Simulation summary

Q: What does SCAN give for SnTi4C2Se (P-6m2, hexagonal)?
A: The density of states within about 0.2 eV of the Fermi level is 0.427 states/eV per atom.

Task: estimate the PBEsol+DMFT result for TiCr2CdO6 (R3, rhombohedral).
Answer: calculated band gap 2.63 eV

Task: estimate the GGA-PBEsol result for Ni5Pt4Co2Fe2 (Cm, monoclinic).
Answer: formation energy -0.07 eV/atom

Task: estimate the r²SCAN result for Bi2InAlSc8N4 (Imm2, orthorhombic).
Answer: longest distance from In to its first shell of neighbours 3.338 Å